When Ra4Nb6O13 in I4/mmm is calculated with PBEsol, the volume per atom is 14.4 A^3/atom.